{"formula": "amorphous SiO2 with 4.1 OH/nm²", "case": "band of the antisymmetric C-H stretch of CH3 bonded to C (2 modes per cell) at the reacting site after the step O-H* + (O)2Hf(NEtMe)2* → (O)3Hf(NEtMe)* + HNEtMe (earlier: Hf(NEtMe)4 binds at O-H and loses NEtMe as HNEtMe, then the grafted group loses NEtMe as HNEtMe to another O-H), cell area 1.5 nm²", "xc": "GGA-PBEsol", "remark": "not checked against measurements; one small patch, and a learned potential made the glass; the product may have lower forms", "IR band intensity per simulation cell (electric field along the surface normal) [km/mol]": 13}